Relaxed structures from a DFT study of O on P's site at the Ga core of the 30° Shockley partial in GaP (F-43m)

They can include metastable forms and reference structures, such as a clean host or a free molecule. Learned potentials proposed many of the starting structures, and made any amorphous part.

The defect in the dipole's cell (Ga288OP287, charge +1), relaxed in r2SCAN:
576
Lattice="20.6184 -18.908 0.9328 19.5518 18.908 -0.8187 0 0 15.4207" pbc="T T T"
P 12.014 9.048 -0.344
Ga 27.617 9.827 -0.28
P 16.533 5.896 -0.173
Ga 25.428 6.679 -0.188
P 18.739 9.033 -0.155
P 25.408 9.031 -0.198
Ga 14.258 9.829 -0.226
P 14.282 12.198 -0.205
P 21.073 2.74 -0.064
Ga 16.599 3.54 -0.109
Ga 23.286 3.532 -0.09
P 23.218 5.888 -0.14
Ga 18.764 6.674 -0.141
Ga 20.965 9.815 -0.148
P 20.968 12.175 -0.117
Ga 16.527 12.971 -0.128
Ga 23.188 12.959 -0.144
P 23.211 15.318 -0.073
Ga 21.182 0.382 0.048
Ga 29.67 3.749 0.032
P 16.589 15.332 -0.049
Ga 18.831 16.133 -0.021
P 12.473 -0.443 0.14
Ga 14.628 0.396 0.053
Ga 25.833 -2.748 0.232
Ga 12.495 -2.809 0.276
P 28.17 -6.665 0.389
Ga 10.316 -6.06 0.448
P 30.433 -3.44 0.392
Ga 30.408 -5.833 0.479
P 10.347 -3.746 0.455
P 8.071 -6.741 0.569
Ga 5.863 -2.791 0.687
Ga 32.698 -2.71 0.829
P 5.906 -0.414 0.822
Ga 3.757 0.423 0.926
P 39.636 -0.405 1.054
Ga 37.431 0.394 1.109
P 4.054 2.772 1.149
P 32.866 -0.364 1.231
Ga 6.325 3.542 1.216
P 6.382 5.905 1.316
Ga 33.176 3.616 1.413
P 33.199 5.956 1.473
Ga 8.637 6.662 1.498
P 9.215 -0.603 1.615
P 10.986 2.697 1.625
P 30.979 2.849 1.632
Ga 28.734 6.752 1.647
P 28.741 9.087 1.633
Ga 10.892 9.86 1.558
Ga 13.215 3.531 1.734
P 13.161 5.893 1.659
P 26.545 5.908 1.736
Ga 15.4 6.679 1.739
P 15.384 9.042 1.715
Ga 24.296 9.814 1.741
P 17.726 2.746 1.843
Ga 26.565 3.552 1.832
P 19.883 5.887 1.796
Ga 22.104 6.672 1.79
P 22.078 9.029 1.776
Ga 17.621 9.82 1.77
P 17.636 12.182 1.802
P 24.294 12.169 1.766
Ga 19.867 12.968 1.821
P 28.874 -0.405 1.9
Ga 24.533 0.382 1.947
P 24.379 2.741 1.855
Ga 19.949 3.53 1.854
P 19.917 15.33 1.899
Ga 22.144 16.13 1.883
P 15.652 -0.401 2.033
P 22.323 -0.407 1.977
Ga 11.306 0.374 1.994
Ga 17.863 0.391 1.993
P 17.961 -16.142 2.076
Ga 20.201 -15.346 2.065
P 20.235 -3.546 2.107
Ga 15.78 -2.76 2.131
Ga 22.459 -2.764 2.111
P 20.284 -12.987 2.153
Ga 15.867 -12.18 2.214
Ga 22.52 -12.2 2.168
P 15.866 -9.827 2.239
P 22.545 -9.838 2.198
Ga 24.782 -9.056 2.244
Ga 18.089 -9.045 2.198
P 18.067 -6.687 2.184
P 24.776 -6.693 2.219
Ga 20.292 -5.904 2.17
P 13.574 -3.564 2.22
P 26.971 -3.541 2.202
Ga 29.204 -2.727 2.247
Ga 13.615 -5.923 2.259
Ga 27.012 -5.903 2.291
Ga 9.191 -2.891 2.307
Ga 30.934 0.578 2.26
P 29.277 -9.864 2.39
Ga 11.423 -9.076 2.367
P 11.406 -6.728 2.394
P 31.533 -6.665 2.442
Ga 6.956 -5.961 2.511
P 6.975 -3.611 2.561
Ga 7.213 0.389 2.63
Ga 33.786 -5.916 2.651
P 33.843 -3.553 2.734
Ga 36.107 -2.782 2.823
P 2.729 -0.408 2.858
Ga 0.53 0.402 2.911
P 36.339 -0.422 3.023
Ga 34.149 0.355 3.119
P 7.496 2.709 3.132
P 34.243 2.75 3.295
Ga 32.097 6.728 3.423
Ga 9.777 3.445 3.477
P 9.772 5.835 3.458
P 29.859 6.015 3.545
P 12.013 9.043 3.512
Ga 29.868 3.693 3.575
Ga 12.011 6.663 3.561
Ga 14.257 9.825 3.633
Ga 27.626 9.841 3.585
P 14.354 2.743 3.705
P 27.718 2.751 3.715
P 16.528 5.89 3.684
P 23.224 5.891 3.717
Ga 18.762 6.671 3.718
Ga 25.435 6.689 3.674
P 18.741 9.032 3.701
P 25.414 9.043 3.659
Ga 20.969 9.817 3.709
P 14.278 12.193 3.659
P 20.98 12.179 3.738
Ga 16.521 12.967 3.732
Ga 23.204 12.968 3.713
Ga 27.793 0.364 3.845
P 21.07 2.741 3.795
Ga 16.593 3.53 3.753
Ga 23.276 3.533 3.782
P 16.578 15.329 3.819
P 23.257 15.333 3.78
Ga 18.816 16.128 3.84
P 19.005 -0.403 3.913
P 25.6 -0.41 3.914
Ga 14.477 0.392 3.932
Ga 21.211 0.384 3.897
P 21.313 -16.137 3.988
Ga 16.9 -15.349 4.045
Ga 23.558 -15.342 4.01
Ga 19.117 -2.76 4.026
P 12.233 -0.418 4.038
P 16.96 -12.986 4.123
P 23.634 -12.982 4.099
Ga 19.183 -12.195 4.092
P 19.197 -9.834 4.123
Ga 21.426 -9.05 4.123
P 21.41 -6.69 4.107
Ga 16.956 -5.906 4.114
Ga 23.642 -5.912 4.133
P 23.587 -3.552 4.062
P 16.903 -3.549 4.055
Ga 12.442 -2.772 4.135
Ga 25.815 -2.763 4.097
Ga 25.879 -12.202 4.166
P 25.912 -9.835 4.185
Ga 14.762 -9.049 4.18
P 14.74 -6.696 4.171
P 28.17 -6.67 4.243
P 30.441 -3.45 4.242
P 12.547 -9.842 4.263
Ga 28.157 -9.049 4.292
Ga 10.263 -5.902 4.313
Ga 30.412 -5.84 4.334
P 10.224 -3.512 4.325
P 8.062 -6.717 4.427
Ga 5.936 -2.794 4.538
P 6.186 -0.425 4.632
Ga 32.733 -2.741 4.664
Ga 3.938 0.396 4.747
Ga 31.011 0.611 4.738
P 39.581 -0.411 4.928
Ga 37.383 0.395 4.994
P 4.079 2.759 4.991
P 33.065 -0.418 5.067
Ga 6.34 3.53 5.055
Ga 33.191 3.614 5.247
P 6.39 5.897 5.16
P 33.211 5.958 5.323
Ga 8.64 6.661 5.347
P 30.998 2.862 5.422
Ga 10.892 9.859 5.413
P 10.942 2.672 5.504
P 13.149 5.876 5.519
Ga 28.747 6.745 5.496
P 28.743 9.083 5.496
Ga 13.194 3.507 5.599
Ga 26.6 3.546 5.635
P 26.555 5.905 5.587
Ga 15.391 6.669 5.596
Ga 22.11 6.669 5.648
P 15.381 9.034 5.572
P 22.079 9.026 5.634
Ga 17.619 9.814 5.625
Ga 24.298 9.807 5.602
P 24.29 12.162 5.63
P 29.066 -0.346 5.739
P 17.736 2.748 5.7
P 24.4 2.744 5.708
Ga 19.96 3.53 5.718
P 19.888 5.887 5.653
P 17.638 12.176 5.655
Ga 19.869 12.967 5.673
P 19.925 15.329 5.745
Ga 22.151 16.134 5.723
P 15.675 -0.404 5.831
Ga 17.881 0.392 5.816
Ga 24.503 0.384 5.829
Ga 20.223 -15.342 5.934
P 22.303 -0.408 5.851
P 17.997 -16.143 5.957
P 20.29 -12.982 6.012
Ga 22.521 -12.191 6.026
P 18.067 -6.684 6.045
Ga 20.291 -5.904 6.029
P 13.578 -3.566 6.042
P 20.232 -3.546 5.969
Ga 15.783 -2.762 5.972
Ga 22.454 -2.765 5.972
Ga 11.176 0.364 6.043
Ga 15.873 -12.176 6.066
P 15.871 -9.822 6.099
P 22.549 -9.829 6.054
Ga 18.092 -9.041 6.056
Ga 24.787 -9.048 6.101
P 24.785 -6.683 6.075
Ga 13.62 -5.923 6.1
Ga 27.024 -5.89 6.144
P 26.995 -3.522 6.054
Ga 29.233 -2.687 6.091
P 29.278 -9.866 6.244
Ga 11.42 -9.074 6.191
P 11.41 -6.728 6.188
P 31.53 -6.668 6.301
Ga 6.953 -5.979 6.386
Ga 9.158 -2.889 6.375
Ga 33.781 -5.914 6.515
P 6.952 -3.63 6.458
P 33.829 -3.55 6.608
P 2.765 -0.402 6.649
Ga 36.091 -2.772 6.689
Ga 0.561 0.402 6.72
Ga 7.082 0.408 6.684
P 36.274 -0.407 6.918
Ga 34.069 0.416 7.034
P 7.457 2.738 7.008
P 9.156 -0.597 7.061
P 34.251 2.782 7.15
Ga 9.753 3.465 7.345
P 9.763 5.848 7.316
Ga 32.095 6.734 7.268
Ga 29.888 3.614 7.359
P 29.879 5.96 7.383
Ga 12.007 6.668 7.418
P 12.012 9.048 7.368
P 16.533 5.896 7.539
Ga 25.447 6.668 7.528
P 25.415 9.024 7.519
Ga 14.257 9.826 7.489
Ga 27.629 9.811 7.45
P 14.283 12.194 7.515
Ga 27.883 0.418 7.633
P 14.374 2.742 7.557
P 27.721 2.773 7.555
Ga 16.599 3.54 7.604
Ga 23.314 3.528 7.646
P 23.231 5.885 7.578
Ga 18.764 6.675 7.572
P 18.739 9.033 7.557
Ga 20.965 9.815 7.564
P 20.968 12.175 7.595
Ga 16.528 12.967 7.584
Ga 23.188 12.959 7.568
P 23.212 15.318 7.639
P 25.673 -0.394 7.738
P 21.091 2.743 7.659
P 16.592 15.328 7.665
Ga 18.834 16.131 7.691
P 21.334 -16.139 7.847
P 18.973 -0.398 7.778
Ga 14.628 0.397 7.764
Ga 21.189 0.385 7.765
Ga 16.915 -15.343 7.905
Ga 23.575 -15.344 7.86
P 23.64 -12.983 7.948
Ga 19.187 -12.192 7.949
P 16.888 -3.542 7.914
P 23.599 -3.543 7.915
Ga 19.106 -2.755 7.884
Ga 25.829 -2.75 7.943
P 12.473 -0.443 7.851
P 16.964 -12.981 7.979
Ga 25.885 -12.21 8.016
P 19.203 -9.831 7.978
P 25.914 -9.84 8.039
Ga 14.752 -9.044 8.034
Ga 21.431 -9.046 7.98
P 14.726 -6.688 8.03
P 21.418 -6.686 7.962
Ga 16.946 -5.901 7.971
Ga 23.649 -5.904 7.987
Ga 12.495 -2.809 7.987
P 12.53 -9.821 8.116
Ga 28.157 -9.052 8.147
P 28.167 -6.672 8.099
P 30.426 -3.452 8.099
Ga 10.317 -6.06 8.16
Ga 30.407 -5.84 8.191
P 10.347 -3.746 8.166
P 8.075 -6.753 8.288
Ga 5.864 -2.792 8.399
Ga 32.695 -2.712 8.527
P 5.906 -0.414 8.533
Ga 3.758 0.423 8.637
P 39.646 -0.408 8.766
Ga 37.444 0.393 8.819
P 32.879 -0.364 8.925
P 4.054 2.773 8.862
Ga 6.325 3.543 8.928
P 6.382 5.906 9.028
Ga 33.193 3.607 9.095
P 33.207 5.956 9.173
Ga 8.637 6.664 9.21
P 9.214 -0.604 9.325
P 10.984 2.697 9.335
P 30.983 2.903 9.266
Ga 28.782 6.684 9.35
Ga 10.892 9.864 9.271
Ga 13.213 3.531 9.444
P 13.16 5.893 9.37
P 15.384 9.041 9.429
P 28.758 9.041 9.359
Ga 24.298 9.812 9.45
Ga 26.684 3.539 9.531
P 19.885 5.888 9.507
P 26.574 5.894 9.45
Ga 15.399 6.679 9.451
Ga 22.107 6.672 9.499
P 22.079 9.029 9.487
Ga 17.62 9.821 9.481
P 17.636 12.182 9.514
P 24.295 12.168 9.477
Ga 19.866 12.969 9.532
P 28.896 -0.389 9.609
P 17.728 2.747 9.554
P 24.46 2.748 9.579
Ga 19.952 3.53 9.566
P 19.917 15.33 9.612
Ga 22.144 16.13 9.594
P 15.652 -0.4 9.745
P 22.34 -0.4 9.692
Ga 11.306 0.374 9.704
Ga 17.864 0.392 9.704
Ga 24.555 0.388 9.662
P 18.005 -16.145 9.817
Ga 20.23 -15.345 9.791
P 20.241 -3.541 9.819
Ga 15.78 -2.759 9.843
Ga 22.466 -2.758 9.824
P 20.292 -12.984 9.869
Ga 15.869 -12.177 9.917
Ga 22.525 -12.197 9.882
P 15.871 -9.823 9.948
P 22.548 -9.835 9.911
Ga 18.093 -9.041 9.908
P 18.071 -6.683 9.895
P 24.779 -6.688 9.931
Ga 20.295 -5.9 9.882
P 13.574 -3.563 9.931
P 26.977 -3.534 9.911
Ga 29.208 -2.712 9.949
Ga 30.947 0.65 9.866
Ga 24.785 -9.052 9.955
Ga 13.615 -5.923 9.971
Ga 27.016 -5.897 10
Ga 9.191 -2.891 10.017
P 29.278 -9.861 10.103
Ga 11.42 -9.075 10.075
P 11.406 -6.727 10.107
P 31.531 -6.66 10.157
Ga 6.958 -5.963 10.222
P 6.976 -3.612 10.272
Ga 7.214 0.39 10.34
Ga 33.783 -5.902 10.365
P 33.833 -3.534 10.449
Ga 36.105 -2.783 10.532
P 2.731 -0.408 10.57
Ga 0.533 0.403 10.625
P 36.345 -0.424 10.73
Ga 34.16 0.356 10.814
P 7.497 2.71 10.842
P 34.239 2.741 10.988
Ga 32.107 6.738 11.119
Ga 9.778 3.446 11.187
P 9.773 5.836 11.169
P 12.014 9.046 11.223
Ga 30.058 3.608 11.311
P 29.904 5.948 11.29
Ga 12.011 6.665 11.272
Ga 14.256 9.83 11.344
Ga 27.633 9.831 11.284
P 14.351 2.742 11.414
P 16.527 5.89 11.394
P 23.229 5.89 11.424
Ga 18.76 6.672 11.426
Ga 25.44 6.686 11.366
P 18.74 9.032 11.41
P 25.417 9.041 11.366
Ga 20.967 9.819 11.417
P 14.277 12.2 11.369
P 20.979 12.181 11.448
Ga 16.52 12.971 11.444
Ga 23.203 12.969 11.421
P 21.084 2.743 11.501
P 27.842 2.756 11.471
Ga 16.589 3.53 11.461
Ga 23.297 3.531 11.476
P 16.574 15.332 11.531
P 23.257 15.334 11.49
P 19.008 -0.402 11.623
P 25.636 -0.398 11.628
Ga 14.476 0.392 11.642
Ga 21.215 0.386 11.605
Ga 27.837 0.376 11.573
Ga 18.813 16.13 11.551
P 21.325 -16.138 11.715
Ga 23.566 -15.34 11.729
Ga 19.118 -2.76 11.737
P 12.232 -0.418 11.749
Ga 16.898 -15.348 11.759
P 16.954 -12.988 11.831
P 23.638 -12.979 11.812
Ga 19.18 -12.195 11.804
P 19.197 -9.834 11.833
Ga 21.427 -9.047 11.835
P 21.414 -6.687 11.818
Ga 16.956 -5.907 11.824
Ga 23.648 -5.904 11.845
P 16.904 -3.549 11.766
P 23.599 -3.544 11.774
Ga 12.441 -2.772 11.846
Ga 25.83 -2.75 11.81
Ga 25.882 -12.198 11.878
P 25.916 -9.829 11.897
Ga 14.764 -9.051 11.888
P 14.741 -6.698 11.883
P 12.55 -9.839 11.97
Ga 28.159 -9.041 12.004
P 28.173 -6.659 11.954
Ga 10.262 -5.902 12.022
Ga 30.412 -5.825 12.048
P 10.223 -3.512 12.036
P 30.436 -3.428 11.951
P 8.064 -6.724 12.136
Ga 5.936 -2.791 12.247
P 6.186 -0.423 12.342
Ga 31.068 0.848 12.331
Ga 32.708 -2.693 12.37
Ga 3.939 0.396 12.459
P 39.575 -0.408 12.639
Ga 37.375 0.397 12.705
P 4.085 2.76 12.707
O 31.208 2.838 12.693
P 33.036 -0.348 12.771
Ga 6.344 3.532 12.768
Ga 33.015 3.515 12.872
P 6.392 5.899 12.871
P 33.15 5.883 13.02
Ga 8.642 6.664 13.058
Ga 10.893 9.865 13.123
P 10.943 2.673 13.215
P 13.149 5.876 13.229
Ga 28.736 6.736 13.175
P 28.745 9.075 13.201
Ga 13.194 3.507 13.308
Ga 26.608 3.561 13.313
P 26.547 5.912 13.294
Ga 15.392 6.669 13.305
Ga 22.106 6.671 13.349
P 15.381 9.035 13.28
P 22.077 9.028 13.34
Ga 17.619 9.816 13.334
Ga 24.295 9.809 13.303
P 24.289 12.163 13.337
P 17.732 2.747 13.404
P 24.41 2.745 13.408
Ga 19.954 3.53 13.415
P 19.886 5.887 13.359
P 17.638 12.178 13.364
Ga 19.869 12.968 13.382
Ga 22.15 16.135 13.433
P 15.673 -0.406 13.54
P 29.162 -0.22 13.466
Ga 17.878 0.391 13.524
Ga 24.508 0.384 13.53
P 19.924 15.33 13.455
P 22.306 -0.407 13.558
P 17.98 -16.143 13.675
Ga 20.213 -15.341 13.651
P 20.287 -12.98 13.724
Ga 22.522 -12.186 13.738
Ga 20.285 -5.911 13.739
P 20.231 -3.55 13.679
Ga 15.782 -2.764 13.681
Ga 22.455 -2.766 13.681
Ga 15.835 -12.226 13.772
P 15.849 -9.858 13.807
P 22.553 -9.823 13.765
Ga 18.075 -9.062 13.766
Ga 24.793 -9.035 13.812
P 18.059 -6.699 13.755
P 24.799 -6.666 13.786
Ga 13.619 -5.926 13.809
P 13.577 -3.568 13.752
P 27.032 -3.476 13.766
Ga 29.28 -2.604 13.806
Ga 11.176 0.365 13.754
Ga 11.421 -9.078 13.896
P 11.408 -6.732 13.898
Ga 27.042 -5.858 13.855
P 29.28 -9.862 13.954
P 31.53 -6.66 14.009
Ga 6.95 -5.974 14.088
Ga 9.158 -2.888 14.085
Ga 33.778 -5.894 14.219
P 6.951 -3.627 14.165
P 33.817 -3.522 14.308
Ga 36.083 -2.764 14.398
P 2.762 -0.401 14.359
Ga 0.557 0.403 14.43
Ga 7.082 0.408 14.394
P 36.257 -0.399 14.629
P 7.46 2.738 14.72
P 9.156 -0.597 14.772
Ga 34.047 0.413 14.757
P 34.118 2.781 14.824
P 9.765 5.849 15.026
Ga 32.114 6.723 14.978
Ga 9.755 3.465 15.056
P 29.87 6.001 15.09
Ga 12.009 6.668 15.127
Ga 27.883 0.401 15.348
P 14.374 2.742 15.266
P 27.633 2.758 15.279
P 25.666 -0.391 15.447
P 18.967 -0.402 15.485
P 21.33 -16.139 15.557
Ga 16.829 -15.349 15.588
Ga 23.573 -15.343 15.571
P 16.886 -3.547 15.623
P 23.602 -3.543 15.624
Ga 19.103 -2.759 15.592
P 16.941 -12.991 15.688
P 23.64 -12.982 15.658
Ga 19.172 -12.2 15.656
Ga 25.886 -12.208 15.725
P 19.195 -9.839 15.688
P 25.916 -9.837 15.749
Ga 14.749 -9.053 15.742
Ga 21.426 -9.05 15.689
P 14.723 -6.696 15.738
P 21.416 -6.689 15.671
Ga 16.943 -5.907 15.68
Ga 23.649 -5.904 15.696
P 12.526 -9.832 15.824
Ga 28.158 -9.047 15.855
